Calculated properties

Calculations on orthorhombic PbHfO$_{3}$ (Amm2) (in the PbTiO$_{3}$ lattice) with PBEsol+U yield an electron band mass of 0.29 m₀.

Calculations on tetragonal CsNa$_{2}$BiSe$_{4}$ (I-42m) with HSE06 yield an electron band mass of 0.79 m₀.

With r2SCAN, we obtain for tetragonal AgAlTiTe$_{4}$ (I-4) an electron band mass of 0.78 m₀.

Calculations on triclinic CsPH (P1) with SCAN yield an electron band mass of 0.54 m₀.

With r2SCAN, we obtain for tetragonal NaCu$_{2}$VS$_{4}$ (P-42m) an electron band mass of 2.92 m₀.

With LDA, we obtain for rhombohedral Sc$_{2}$CF$_{2}$ (R-3m) (sheared by +1.5% between the [11-20] and [0001] axes) (remark: doubtful) an electron band mass of 0.62 m₀.

With HSE06, we obtain for monoclinic AgInOS (P2$_{1}$/c) an electron band mass of 0.32 m₀.

With LDA, we obtain for cubic In$_{4}$SnS$_{4}$ (Pa-3) (in the In$_{4}$SnSe$_{4}$ lattice) an electron band mass of 0.14 m₀.

With rVV10, we obtain for triclinic C$_{10}$H$_{12}$N$_{4}$O$_{5}$Te (P1) (remark: doubtful) an electron band mass of 4.01 m₀.

With TASK, we obtain for H3Se2 (P1) (at 3 GPa) an electron band mass of 0.37 m₀.

With r2SCAN+rVV10, we obtain for C6Cl4S4 (P21/c) an electron band mass of 1.39 m₀.

With LDA, we obtain for epsilon-TeI$_{4}$ ((001) biaxial strain, ε$_{∥}$ = +2.4%, ε$_{⊥}$ = 0) an electron band mass of 1.41 m₀.